Computed values

Compound, Space group, Theory, Remark, Computed band-gap energy [eV]
Pd8Al, "I4/mmm, no. 139", PBE, -, 0.00
KLiMgAs2, I-4m2, HSE06, -, 0.40
Li3BeO(PO4), "P21, no. 4", DD-r2SCANH, -, 9.92
NaLiCrO4, "Cmcm, no. 63", HSE06, -, 4.15
Cu2TiBr6, C2/m, HSE06, -, 1.75
KBF4, R3m, HSE06, -, 10.35
Rb3NbTe4, I-43m, HSE06, -, 1.74
Tl2PtSe2, "Cmmm, no. 65", HSE06, -, 0.17
Rb5Co2O7, "Fmm2, no. 42", r2SCAN+U, -, 1.24
PdTeCl, "C2/m, no. 12", HSE06, -, 1.48
Ba9Dy4Ga2O18, "P-3c1, no. 165", HSE06, 4f levels left out, 4.92
SrLu2ZrO6, "R3, no. 146", DD-r2SCANH with spin-orbit coupling, -, 7.24
RbCu4Br5, "F-43m, no. 216", DD-r2SCANH with spin-orbit coupling, -, 2.91
TiCrH4, "R-3m, no. 166", r2SCAN, -, 0.00
Hg6Si2O7, "C2/m, no. 12", HSE06, -, 2.36
Na3Ni10O20, P-1, r2SCAN+rVV10, -, 0.32